Computed values

rhombohedral LaInS2 (No. 166) by PBEsol → elastic constant C13 32.14 GPa, elastic constant C33 65.53 GPa, elastic constant C44 22.36 GPa, Poisson's ratio (Hill) 0.296, polycrystalline longitudinal elastic wave velocity vl 3.861 km s⁻¹, polycrystalline shear wave velocity 2.077 km s⁻¹
rhombohedral BeCd4S2Se3 (No. 160) by PBEsol → elastic constant C13 43.48 GPa, elastic constant C33 111.8 GPa, elastic constant C44 14.86 GPa, Poisson's ratio (Hill) 0.418, polycrystalline longitudinal elastic wave velocity vl 3.695 km s⁻¹, polycrystalline shear wave velocity 1.386 km s⁻¹
trigonal Hf2ZrS4Se2 (No. 156) by rVV10 → elastic constant C13 11.23 GPa, elastic constant C33 42.60 GPa, elastic constant C44 10.10 GPa, Poisson's ratio (Hill) 0.239
rhombohedral MgTa2C (No. 160) by PBEsol → elastic constant C13 69.89 GPa, elastic constant C33 235.8 GPa, elastic constant C44 84.12 GPa, direction-averaged ωp 2.248 eV, basal-plane Drude plasma energy ħω_p 2.039 eV, ħω_p,c 2.615 eV
rhombohedral CaNiCu2 (No. 160) by PBEsol → elastic constant C13 21.81 GPa, elastic constant C33 100.8 GPa, elastic constant C44 14.91 GPa, direction-averaged ωp 5.239 eV, basal-plane Drude plasma energy ħω_p 5.775 eV, ħω_p,c 3.954 eV
hexagonal TiAg2 (No. 191) by LDA → elastic constant C13 64.67 GPa, elastic constant C33 314.5 GPa, elastic constant C44 23.85 GPa, Poisson's ratio (Hill) 0.357, polycrystalline longitudinal elastic wave velocity vl 4.772 km s⁻¹, polycrystalline shear wave velocity 2.253 km s⁻¹
tetragonal LiBaScAs2 (No. 119) by PBEsol → elastic constant C13 31.10 GPa, elastic constant C33 57.79 GPa, elastic constant C44 23.13 GPa, Poisson's ratio (Hill) 0.262, polycrystalline longitudinal elastic wave velocity vl 4.124 km s⁻¹, polycrystalline shear wave velocity 2.341 km s⁻¹
rhombohedral Ti2SiN (No. 166) by PBEsol → elastic constant C13 124.1 GPa, elastic constant C33 345.9 GPa, elastic constant C44 32.25 GPa, Poisson's ratio (Hill) 0.369, polycrystalline longitudinal elastic wave velocity vl 7.375 km s⁻¹, polycrystalline shear wave velocity 3.358 km s⁻¹
tetragonal TiCuAl2 (No. 123) by HISS → elastic constant C13 87.35 GPa, elastic constant C33 195.0 GPa, elastic constant C44 104.4 GPa, Poisson's ratio (Hill) 0.237, polycrystalline longitudinal elastic wave velocity vl 7.011 km s⁻¹, polycrystalline shear wave velocity 4.117 km s⁻¹
TiMo3 (P4/mmm) by r2SCAN → elastic constant C13 152.3 GPa, elastic constant C33 388.5 GPa, elastic constant C44 57.33 GPa, Poisson's ratio (Hill) 0.355, polycrystalline longitudinal elastic wave velocity vl 6.076 km s⁻¹, polycrystalline shear wave velocity 2.878 km s⁻¹
tetragonal MnCo2AgN (No. 123) by PBEsol → elastic constant C13 104.9 GPa, elastic constant C33 280.1 GPa, elastic constant C44 62.99 GPa, maximum site-projected spin moment 2.705 μ_B, Poisson's ratio (Hill) 0.310, polycrystalline longitudinal elastic wave velocity vl 5.769 km s⁻¹
trigonal CsIrSe2 (No. 164) by PBEsol → elastic constant C13 34.61 GPa, elastic constant C33 99.22 GPa, elastic constant C44 28.73 GPa, Poisson's ratio (Hill) 0.270, polycrystalline longitudinal elastic wave velocity vl 3.705 km s⁻¹, polycrystalline shear wave velocity 2.080 km s⁻¹
hexagonal LiHfNO (No. 187) by LDA → elastic constant C13 67.47 GPa, elastic constant C33 549.3 GPa, elastic constant C44 103.8 GPa, Poisson's ratio (Hill) 0.333
tetragonal Rh2PtAl (No. 123) by PBEsol → elastic constant C13 219.3 GPa, elastic constant C33 320.1 GPa, elastic constant C44 164.1 GPa, direction-averaged ωp 5.978 eV, basal-plane Drude plasma energy ħω_p 5.862 eV, ħω_p,c 6.204 eV
rhombohedral Zr2InN (No. 160) by PBEsol → elastic constant C13 94.78 GPa, elastic constant C33 240.7 GPa, elastic constant C44 84.97 GPa, Poisson's ratio (Hill) 0.252, polycrystalline longitudinal elastic wave velocity vl 5.808 km s⁻¹, polycrystalline shear wave velocity 3.345 km s⁻¹
rhombohedral Tl6MoO12 (No. 148) by PBEsol → elastic constant C13 105.9 GPa, elastic constant C33 188.1 GPa, elastic constant C44 44.35 GPa, Poisson's ratio (Hill) 0.371, polycrystalline longitudinal elastic wave velocity vl 4.311 km s⁻¹, polycrystalline shear wave velocity 1.950 km s⁻¹
trigonal Mg3Cd2HgSe6 (No. 156) by PBEsol → elastic constant C13 35.96 GPa, elastic constant C33 74.94 GPa, elastic constant C44 12.65 GPa, Poisson's ratio (Hill) 0.368, polycrystalline longitudinal elastic wave velocity vl 3.736 km s⁻¹, polycrystalline shear wave velocity 1.709 km s⁻¹
tetragonal LaScS2 (No. 123) by PBEsol → elastic constant C13 25.16 GPa, elastic constant C33 231.3 GPa, elastic constant C44 19.32 GPa, direction-averaged ωp 5.640 eV, basal-plane Drude plasma energy ħω_p 5.627 eV, ħω_p,c 5.665 eV
tetragonal RuRh2Pt (No. 119) by PBEsol → elastic constant C13 221.1 GPa, elastic constant C33 481.1 GPa, elastic constant C44 219.6 GPa, Poisson's ratio (Hill) 0.257, polycrystalline longitudinal elastic wave velocity vl 6.023 km s⁻¹, polycrystalline shear wave velocity 3.446 km s⁻¹
Rb5AuI4 (I4/mmm) by LDA → elastic constant C13 3.09 GPa, elastic constant C33 42.98 GPa, elastic constant C44 1.90 GPa, Poisson's ratio (Hill) 0.336, polycrystalline longitudinal elastic wave velocity vl 2.396 km s⁻¹, polycrystalline shear wave velocity 1.191 km s⁻¹
trigonal Sr2SnSe3 (No. 164) by PBEsol → elastic constant C13 36.81 GPa, elastic constant C33 75.45 GPa, elastic constant C44 40.45 GPa, Poisson's ratio (Hill) 0.258, polycrystalline longitudinal elastic wave velocity vl 4.110 km s⁻¹, polycrystalline shear wave velocity 2.346 km s⁻¹
rhombohedral Mo2Mn3Si (No. 166) by PBEsol → elastic constant C13 159.4 GPa, elastic constant C33 461.6 GPa, elastic constant C44 133.2 GPa, maximum site-projected spin moment 1.139 μ_B, Poisson's ratio (Hill) 0.298, polycrystalline longitudinal elastic wave velocity vl 7.017 km s⁻¹
Ag2TeI6 (R-3) by rVV10 → elastic constant C13 15.08 GPa, elastic constant C33 27.67 GPa, elastic constant C44 7.73 GPa, Poisson's ratio (Hill) 0.331
Cs3RbTe2 (P-4m2) by PBEsol → elastic constant C13 8.13 GPa, elastic constant C33 18.55 GPa, elastic constant C44 4.12 GPa, Poisson's ratio (Hill) 0.328, polycrystalline longitudinal elastic wave velocity vl 2.185 km s⁻¹, polycrystalline shear wave velocity 1.105 km s⁻¹